Calculated properties

Compound	Case	Method	Remark	Result
o-Hf₀.₅Zr₀.₅O₂(100) on a-SiO₂	Zr atom (bonded to 6 O at 2.04 to 2.43 Å and 1 Zr at 3.28 Å; 2.0 Å from the defect's centre; 4.2 Å into the orthorhombic Hf0.5Zr0.5O2 from the interface) at an O vacancy (charge -2; 5.9 Å into the orthorhombic Hf0.5Zr0.5O2 from the interface) in a stack	HSE06 ΔSCF	atoms' shifts narrowly missed their lab check; one small model of the interface; the alloy is an ordered stand-in	core-level Zr 3d binding-energy shift (relative to the same atom without the defect) -2.61 eV
alpha-aluminium oxide	Zr–Si complex (ZrAl–SiAl), charge -2, atom: Zr with 6 O at 1.99 to 2.25 Å, part of the defect	PBEsol ΔSCF on r²SCAN geometries	such values missed their lab check, which had only other elements; less sure, as charge may have moved towards the hole	core-level Zr 3d binding-energy shift (relative to Zr on Al's site at charge +1) -3.17 eV